Computed values

Compound, Space group, Method, Remark, Enthalpy of mixing ΔH_mix from the Cmcm end members NbB and VB [meV atom⁻¹]
NbV3B4, "Cm, No. 8", AM05, doubtful: it includes the strain energy of another functional's geometry, 49.54
Nb3VB4, "Cm, No. 8", AM05, doubtful: it includes the strain energy of another functional's geometry, 43.33